Computed values

## ordered W0.5Mo0.5O3 in P4mm, no. 99
PBE results
remark: doubtful
unit-cell edge length c: 4.107 Å